Simulation summary

AlSb (F-43m) with S on 6.25% of the Sb sites (1.1×10²¹ cm⁻³), periodic array of neutral dopants, at the undoped r2SCAN+rVV10 lattice, no spin-orbit coupling
functional: TASK on r²SCAN geometries
remark: not checked against measurements; dopant states pin the Fermi level, so the carrier count is an estimate
percentage contribution of sulfur to the conduction band minimum (CBM): 11 %
exchange splitting of the conduction band minimum (minority minus majority spin): 0.174 eV